When SiF4 adsorbed on (112)-oriented, Si-terminated tetragonal WSi2 after prior adsorption of 9.6 F atoms/nm² (lateral cell area: 1.24 nm²) is calculated with rev-vdW-DF2 (remark: the surface itself rearranges; may include a further rebuilding of the surface), the net Bader charge on the adsorbate is -0.01 e, the work function change on adsorption is -0.10 eV and the highest harmonic wavenumber of the adsorbate is 994 cm-1.
When an O atom (bonded to 1 In and 2 Ga; 3.03 Å from the defect) at an O vacancy (charge +2; the missing O was bonded to 1 In and 2 Ga; nearest metals In at 1.9 Å, Ga at 2.2 Å, Ga at 2.7 Å, Ga at 3.4 Å and Ga at 3.5 Å) in amorphous indium gallium zinc oxide with an atomic ratio of In:Ga:Zn = 3:2:1 is calculated with LAK on r2SCAN geometries (remark: such values missed their lab check; a learned potential made the glass; includes a lasting rearrangement of the glass), the quadrupole coupling C_Q of ¹⁷O is 3.83 MHz.
We ran r2SCAN+rVV10//rev-vdW-DF2 on the reaction TaCp2(NH)* + H* → TaCp(NH)* + CpH* on N-terminated ε-TaN(10-11) (remark: this method puts whole depositions too far uphill) and found that its reaction energy (each species adsorbed separately) is 0.01 eV.
When palladium silicide [P-62m, No. 189] (Fe2P-type, (0001)[-12-10] shear, other stress components relaxed) is calculated with RPBE, the true shear stress (at 15.4% shear strain) is 8.84 GPa, the true shear stress (at 17.5% shear strain) is 8.60 GPa and the true shear stress (at 21% shear strain) is 7.77 GPa.
We ran r2SCAN+rVV10 on polar orthorhombic (Pca21) Hf0.5Zr0.5O2 with Mg on 6.25% of the cation sites and Ta on 12.5% of the cation sites (0 GPa, Hf13Zr13Ta4Mg2O64 quasirandom supercell, single configuration) and found that its effective coordination number of Ta is 6.5, its mean bond length of Ta is 2.041 Å, its effective coordination number of Hf is 6.7, its mean bond length of Hf is 2.127 Å, its effective coordination number of Zr is 6.6 and its mean bond length of Zr is 2.137 Å.
We ran CCSD(T)//ωB97X-D3(BJ) on GeHI3 + HI → GeI4 + H2 (gas-phase protonolysis) and found that its reaction enthalpy at 298 K is -64.1 kJ/mol.
When substitutional Co on the Si site in sinoite (disilicon dinitride oxide) (spin-polarized, total moment 5 μB at charge state 0 and 4 μB at charge state -1) is calculated with r2SCAN + one-dimensional multiphonon theory with HSE06 coupling (remark: other routes probably dominate; such values missed their lab check badly, and real capture can be far faster), the direct multiphonon capture cross-section at 300 K (hole capture at charge -1) is 1.1e-16 cm².
When an In atom (neighbours O at 2.11, 2.16, 2.21 and 2.23 Å; nearest metal Zn at 2.86 Å; 3.44 Å from the defect) with the most spin in its sphere at an O vacancy holding one H (charge 0; as H on metal; the missing O was bonded to 1 In and 2 Ga; nearest metals Ga at 1.7 Å, Ga at 1.7 Å, Zn at 2.9 Å, In at 3.4 Å and Zn at 3.5 Å) in amorphous InGaZnO4 (cooled at 270 K/ps) is calculated with r2SCAN (remark: a learned potential made the glass; this form is never the stable one in HSE06), the net s spin on the atom (in its PAW sphere) is 0.119 electrons, the net p spin on the atom (in its PAW sphere) is 0.070 electrons and the net d spin on the atom (in its PAW sphere) is 0.009 electrons.